DFT results

| Compound | Case | Functional | Length of the new Si-O bond in the product [Å] | Length of the new O-H bond in the product [Å] |
|---|---|---|---|---|
| α-cristobalite SiO2(101) with 4.9 single silanols per nm² | etch step (*CH2)2(*O)SiF + H2O(g) → (*CH2)2SiF(OH) + *OH (H2O breaking the Si-O back bond; CH2 in place of two of the site's O neighbours), 1.63 nm² cell | r2SCAN+rVV10 | 1.68 | 0.97 |